Simulation summary

the appearance of F⁺ from gaseous InHF₂ under electron impact (co-products: InHF + 2 e⁻) was studied in CCSD(T)//ωB97X-D3(BJ) (remark: not checked against measurements), where its 0 K thermochemical limit for the reaction equals 22.14 eV.